## (P + Li)-doped rutile TiO2 (16-f.u. cell, Ti sites substituted with 3 P and 1 Li), space group P1, lowest-energy configuration sampled, fully relaxed at zero pressure, a ≤ b in the parent rutile frame
GGA-PBEsol results
remark: not checked against measurements; the rutile cell can't hold a distortion that may lower it; the cell is polar, so this may be a frozen ferroelectric's response; undoped rutile TiO2 comes out much too soft; includes local shifts around the defects
ionic polarisation (point-charge model, formal valences): 40.9 μC/cm²

## TiO2:La (rutile, 2 La_Ti + 1 V_O in 8 f.u.), most stable configuration found, (110)-oriented film coherently strained on SnO2, P1 symmetry, ideal rutile axes with a ≤ b
LDA results
remark: not checked against measurements; the rutile cell is probably only metastable; the rutile cell is partly reconstructed; functionals disagree on how polar it is; for one orientation of the dopants; the film keeps a shear from its dopants' order; undoped rutile TiO2 comes out much too soft; includes local shifts around the defects
ionic polarisation (point-charge model, formal valences): 11.6 μC/cm²

## perovskite SrHfO3 with 1 W for Hf and 1 Sr vacancy in 8 formula units, lowest arrangement found, stress-free, space group P1, pseudocubic axes a ≤ b ≤ c
r2SCAN+rVV10 results
remark: not checked against measurements; the cell is polar, so this may be a frozen ferroelectric's response; includes local shifts around the defects
ionic polarisation (point-charge model, formal valences): 5.4 μC/cm²

## rutile TiO2 with 1 In for Ti and 1 P for Ti in 16 formula units, lowest arrangement found, stress-free, space group Cm, the ideal rutile cell's axes a ≤ b
GGA-PBEsol results
remark: not checked against measurements; the cell is polar, so this may be a frozen ferroelectric's response; undoped rutile TiO2 comes out much too soft; includes local shifts around the defects
ionic polarisation (point-charge model, formal valences): 15.4 μC/cm²

## Ba-doped Sr4Ti3O10 (Ruddlesden-Popper phase, 4 Sr replaced per 2 formula units), lowest-energy arrangement among those sampled, no residual stress, space group I4/mmm, a ≤ b on the ideal Ruddlesden-Popper lattice
LDA results
remark: not checked against measurements; functionals disagree on whether it's polar; includes local shifts around the defects
ionic polarisation (point-charge model, formal valences): 0.0 μC/cm²

## TiO2:In (rutile, 2 In_Ti + 1 V_O in 24 f.u.), space group P1, lowest-energy configuration sampled, fully relaxed at zero pressure, a ≤ b in the parent rutile frame
r2SCAN+rVV10 results
remark: not checked against measurements; the rutile cell can't hold a distortion that may lower it; the cell is polar, so this may be a frozen ferroelectric's response; undoped rutile TiO2 comes out much too soft; includes local shifts around the defects
ionic polarisation (point-charge model, formal valences): 1.5 μC/cm²

## anatase TiO2 with 1 Lu for Ti and 1 Ta for Ti in 16 formula units, lowest arrangement found, stress-free, space group Pm, the ideal anatase cell's axes a ≤ b
r2SCAN+rVV10 results
remark: not checked against measurements; the cell is polar, so this may be a frozen ferroelectric's response; includes local shifts around the defects
ionic polarisation (point-charge model, formal valences): 1.2 μC/cm²

## rocksalt MgO with 4 Mg replaced by Be in a supercell of 16 formula units, SQS (one configuration), (111) film with in-plane parameters of TiN, SG P1, pseudocubic a ≤ b ≤ c
GGA-PBEsol results
remark: not checked against measurements; for one orientation of the dopants; the film keeps a shear from its dopants' order; includes local shifts around the defects
ionic polarisation (point-charge model, formal valences): 51.6 μC/cm²

## rutile TiO2 with 1 Be for Ti and 1 W for Ti in 16 formula units, lowest arrangement found, stress-free, space group P1, the ideal rutile cell's axes a ≤ b
GGA-PBEsol results
remark: not checked against measurements; the rutile cell is partly reconstructed; the rutile cell can't hold a distortion that may lower it; the cell is polar, so this may be a frozen ferroelectric's response; undoped rutile TiO2 comes out much too soft; includes local shifts around the defects
ionic polarisation (point-charge model, formal valences): 15.2 μC/cm²

## rutile TiO2 with 1 Al_Ti and 1 H_i per 8-f.u. cell, lowest-energy arrangement considered, (101) film with in-plane lattice parameters fixed to those of IrO2, SG P1, axes as in ideal rutile
LDA results
remark: not checked against measurements; for one orientation of the dopants; the film keeps a shear from its dopants' order; undoped rutile TiO2 comes out much too soft; includes local shifts around the defects
ionic polarisation (point-charge model, formal valences): 7.7 μC/cm²

## perovskite BaTiO3 with 1 Ga for Ti and 1 interstitial H in 8 formula units, lowest arrangement found, stress-free, space group P1, pseudocubic axes a ≤ b ≤ c
r2SCAN+rVV10 results
remark: not checked against measurements; the cell is polar, so this may be a frozen ferroelectric's response; includes local shifts around the defects
ionic polarisation (point-charge model, formal valences): 18.6 μC/cm²

## TiO2 rutile with mixed substitutional and interstitial B doping (3 Ti-site B and 1 B_i per 12 f.u.), space group P1, lowest-energy configuration sampled, fully relaxed at zero pressure, a ≤ b in the parent rutile frame
LDA results
remark: not checked against measurements; the rutile cell is partly reconstructed; the rutile cell can't hold a distortion that may lower it; the cell is polar, so this may be a frozen ferroelectric's response; undoped rutile TiO2 comes out much too soft; includes local shifts around the defects
ionic polarisation (point-charge model, formal valences): 40.0 μC/cm²

## rutile TiO2 with 2 In_Ti and 2 H_i per 8-f.u. cell, lowest-energy config. found, stress = 0, SG Pm, ideal rutile axes a ≤ b
r2SCAN+rVV10 results
remark: not checked against measurements; another form of the cell is lower in this method; the cell is polar, so this may be a frozen ferroelectric's response; undoped rutile TiO2 comes out much too soft; includes local shifts around the defects
ionic polarisation (point-charge model, formal valences): 4.4 μC/cm²

## perovskite (SrZrO3)_8 containing 1 substitutional Cd at Sr positions, stress-free cell, Pm, pseudocubic setting with a ≤ b ≤ c
LDA results
remark: not checked against measurements; the cell is polar, so this may be a frozen ferroelectric's response; includes local shifts around the defects
ionic polarisation (point-charge model, formal valences): 2.8 μC/cm²

## perovskite (SrTiO3)_8 containing 4 substitutional Ba at Sr positions, one quasi-random cell, (111) film at 0% biaxial strain, space group Cc, pseudocubic axes a ≤ b ≤ c
r2SCAN+rVV10 results
remark: not checked against measurements; for one orientation of the dopants; the cell is polar, so this may be a frozen ferroelectric's response; omits the quantum motion that keeps real SrTiO3 non-polar; includes local shifts around the defects
ionic polarisation (point-charge model, formal valences): 17.9 μC/cm²

## (La, Na) co-doped Ruddlesden-Popper Sr4Ti3O10 (1 La and 1 Na on Sr sites per 2 formula units), lowest-energy arrangement found, stress-free, in P1, axes from the undistorted RP structure with a ≤ b
GGA-PBEsol results
remark: not checked against measurements; the Ruddlesden-Popper cell can't hold tilts that may lower it; the cell is polar, so this may be a frozen ferroelectric's response; includes local shifts around the defects
ionic polarisation (point-charge model, formal valences): 5.1 μC/cm²